First-principles data

According to r2SCAN+D3(BJ)-ATM, a neutral Zn monovacancy (site 6 of 7) in Zn7S2Te5 in R3m (simulation box of 42 atoms) (remark: doubtful) has a cell spin magnetic moment of 0.428 μB and a maximum local spin moment of 0.073 μB. At the r2SCAN level, Au substituting for Ni in NiB2VO6 in R-3 (1 in 4) (remark: not the ground state) shows a cell spin magnetic moment of 9 μB and a maximum local spin moment of 1.708 μB.